Computed values

RPBE gives the (010) surface of AgSn2As3 [Cc] (remark: relaxed again to a volume 9% larger than its try's) an adsorption energy of H by RPBE of -0.13 eV.
RPBE gives the (001) surface of HfZrN2 [P4/mmm] (slab: large) an adsorption energy of H by RPBE of -0.26 eV.
RPBE gives cubic palladium telluride Pd7Te (1 1 1) [Fm-3m, No. 225] an adsorption energy of H by RPBE of -0.43 eV, an adsorption energy of OOH by RPBE of 4.044 eV and an adsorption energy of H less that of OOH by RPBE of -4.47 eV.
RPBE gives rhombohedral Mg-Au-In compound Mg4Au3In (11-20) [R-3m, No. 166] an adsorption energy of H by RPBE of 0.284 eV, an adsorption energy of CO by RPBE of -0.15 eV and an adsorption energy of H less that of CO by RPBE of 0.44 eV.
RPBE predicts that η-Hf3N2 (01-15) [R-3m, No. 166] has an adsorption energy of H by RPBE of -1.22 eV.
RPBE predicts that tetragonal Sm-Au-Zn compound SmAu2Zn9 (1 1 0) [I4_1/amd, No. 141] has an adsorption energy of H by RPBE of -0.119 eV, an adsorption energy of CO by RPBE of -0.59 eV and an adsorption energy of H less that of CO by RPBE of 0.47 eV.
RPBE predicts that tetragonal zirconium cobalt silicide ZrCo2Si2 (0 0 1) [I4/mmm, No. 139] has an adsorption energy of H by RPBE of -0.42 eV.
RPBE predicts that the (110) surface of Fe5Co3 [Im-3m] has an adsorption energy of H by RPBE of -0.49 eV.